Calculated properties

thermal ALD of Rh on Rh(111) from Rh(acac)(CO)2, then H2O2 (doses: 10 Pa for 2 s then 100 Pa for 10 s, with 5 s purges, acac: acetylacetonate) was studied in a mean-field microkinetic model on optB88-vdW//rev-vdW-DF2 (worse than guessing on published processes) (remark: this model missed its lab check; the model has no sink for the precursor's carbon, so any that stays limits growth; saturation is unsure, as dense layers rebuild the surface; no growth of Rh, with solid C favoured; that may be false, as this functional puts deposition too far uphill), where its net areal density of Rh atoms added per cycle at 100 °C equals 0.10 atoms/nm².